Computed values

N3 Ta1 Zn2 [Cmc21, #36] by MACE-MPA-0 (machine-learned potential) → atomic volume 12.9 Å³ per atom